First-principles data

| Compound | Symmetry | Method | Result |
|---|---|---|---|
| RhTi3Ge2 | Immm | r²SCAN | mean Bader charge (Ti) 1.31 e; mean Bader charge (Rh) -1.31 e; mean Bader charge (Ge) -1.31 e |
| Al6Ga2Ag3 | R-3m | r²SCAN | mean Bader charge (Ag) -0.72 e; mean Bader charge (Ga) -0.60 e; mean Bader charge (Al) 0.56 e |
| InRhCoSc | F-43m | r²SCAN | mean Bader charge (Sc) 1.55 e; mean Bader charge (Co) -0.45 e; mean Bader charge (Rh) -1.29 e; mean Bader charge (In) 0.18 e |
| Cr3GaSe5 | C2/m | r²SCAN | mean Bader charge (Ga) 0.62 e; mean Bader charge (Cr) 1.25 e; mean Bader charge (Se) -0.87 e |
| OsEu6O12 | R-3 | r²SCAN | mean Bader charge (Eu) 2.05 e; mean Bader charge (Os) 2.59 e; mean Bader charge (O) -1.24 e |
| FeHf2F11 | Ibam | r2SCAN+U | mean Bader charge (Fe) 2.21 e; mean Bader charge (Hf) 2.94 e; mean Bader charge (F) -0.74 e |
| C16H13F6N5O | P1 | r2SCAN+rVV10 | mean Bader charge (C) 0.57 e; mean Bader charge (H) 0.10 e; mean Bader charge (O) -1.26 e; mean Bader charge (N) -1.03 e; mean Bader charge (F) -0.67 e |
| CoTi3Hf3As2 | P-62m | r²SCAN | mean Bader charge (Hf) 1.05 e; mean Bader charge (Ti) 1.01 e; mean Bader charge (Co) -2.26 e; mean Bader charge (As) -1.96 e |
| C13H19ClO3 | P2_1 | r2SCAN+rVV10 | mean Bader charge (C) 0.23 e; mean Bader charge (H) 0.03 e; mean Bader charge (O) -1.13 e; mean Bader charge (Cl) -0.32 e |
| C15H9BrCl2O | P-1 | r2SCAN+rVV10 | mean Bader charge (C) 0.06 e; mean Bader charge (H) 0.09 e; mean Bader charge (O) -1.19 e; mean Bader charge (Br) -0.06 e; mean Bader charge (Cl) -0.21 e |
| Ga4LaNaS8 | Fddd | r²SCAN | mean Bader charge (Na) 0.89 e; mean Bader charge (La) 2.00 e; mean Bader charge (Ga) 1.32 e; mean Bader charge (S) -1.02 e |
| AlTa2C | R3m | r²SCAN | mean Bader charge (Ta) 1.03 e; mean Bader charge (Al) -0.11 e; mean Bader charge (C) -1.95 e |